| Formula | Symmetry | Method | Remark | Onset of direct absorption at 1 per μm [eV] | Calculated onset above band gap [eV] | Onset of direct absorption at 10 per μm [eV] | Direct absorption at 589 nm [per μm] | Efficiency of an ideal solar cell 0.5 μm thick by direct absorption [%] |
|---|---|---|---|---|---|---|---|---|
| FrCmO2 | P63/mmc | r²SCAN shifted to the HSE06 gap | - | 3.44 | 0.12 | 4.41 | 0.00 | 1.6 |
| C6H6N2O8U | Pc | r²SCAN+rVV10 shifted to the HSE06 gap | - | 4.06 | 0.03 | 4.65 | 0.00 | 0.0 |
| Rb2PbCeO4 | P2/m | r²SCAN shifted to the HSE06 gap | - | 3.30 | 0.60 | 3.92 | 0.00 | 2.6 |
| Tm2Cu2O5 | Pna21 | r²SCAN shifted to the HSE06 gap | 4f levels left out | 3.66 | 0.04 | 4.34 | 0.00 | 0.6 |
| LiCeOSe | P4/nmm | r²SCAN shifted to the HSE06 gap | - | 3.03 | 0.09 | 5.72 | 0.00 | 3.5 |
| LiCrPO4 | P21/m | r²SCAN+U shifted to the HSE06 gap | - | 4.30 | 0.07 | 4.40 | 0.00 | 0.0 |
| Cu2Zn3(SO4)2(OH)6·4H2O | P-1 | r²SCAN shifted to the HSE06 gap | - | 4.59 | 0.07 | 4.75 | 0.00 | 0.0 |
| Ag2WTe4O12 | C2/c | r²SCAN shifted to the HSE06 gap | - | 3.90 | 0.03 | 4.34 | 0.00 | 0.1 |